{"compound": "ulexite (NaCaB5O6(OH)6·5H2O)", "method": "optB86b-vdW", "cell parameter a [angstrom]": 6.594, "unit-cell parameter b [angstrom]": 8.704, "cell length c [angstrom]": 12.764, "angle between the b and c axes [°]": 105.29, "β angle [°]": 90.49, "unit-cell parameter γ [°]": 108.26}
{"compound": "corundum-type V2O3", "space_group": "R-3c, No. 167", "method": "rVV10", "v_L [km s⁻¹]": 8.19, "transverse acoustic velocity [km s⁻¹]": 4.35, "Debye temperature [K]": 666, "experimental value": "longitudinal speed of sound = 7.517 km/s (α-Al2O3 type (trigonal), single crystal, 273 K, Hill average, ultrasonic pulse), transverse speed of sound = 4.058 km/s (α-Al2O3 type (trigonal), single crystal, 273 K, Hill average, ultrasonic pulse), Debye temperature = 580 K"}
{"compound": "Ga3Pr3Ge2O10S3", "space_group": "P-62c, No. 190", "method": "rev-vdW-DF2", "mean atomic volume [Å³ per atom]": 15.6}
{"compound": "CdI2-type TiCl2", "space_group": "P-3m1", "method": "DFT (PBEsol)", "mean atomic volume [Å³ per atom]": 20.3}